Calculated properties

Cd5MgS3Te3 (space group P3m1, trigonal), on the lattice of MgHg5S3Te3 by HSE06 hybrid DFT -> computed band gap 0.95 eV
C2HgN2Se2 (space group P21/c), -3% uniaxial strain along [010] by HSE06+D3 -> computed band gap 3.17 eV
HfAg2S2Se (space group C2/m, monoclinic) by HSE06 hybrid DFT -> computed band gap 1.94 eV
stannite-type ZnCu2GeSe4 by MS2 (remark: doubtful: the gap is so narrow that the bands may be crossed or inverted) -> computed band gap 0.03 eV; vs experimental value: ZnCu2GeSe4 (tetragonal): band gap 1.63 eV